Calculated properties

## 2H-AlN, niobium substituting for aluminum
DD-RSH-CAM results
distance from the Nb atom to its nearest neighbour, N (charge -1): 2.09 Å
displacement of the Nb atom from the lattice site (charge -1): 0.20 Å
distance from the Nb atom to its nearest neighbour, N (charge -2): 2.11 Å
displacement of the Nb atom from the lattice site (charge -2): 0.22 Å

## alpha-N₄Si₃ (No. 159), niobium substituting for silicon, 6c site, 4-fold coordinated by nitrogen, average site–N distance 1.74 Å
DFT (r2SCAN) results
distance from the Nb atom to its nearest neighbour, N (charge +1): 1.92 Å
displacement of the Nb atom from the lattice site (charge +1): 0.10 Å
distance from the Nb atom to its nearest neighbour, N (charge 0): 1.96 Å
displacement of the Nb atom from the lattice site (charge 0): 0.15 Å
distance from the Nb atom to its nearest neighbour, N (charge -1): 2.00 Å
displacement of the Nb atom from the lattice site (charge -1): 0.29 Å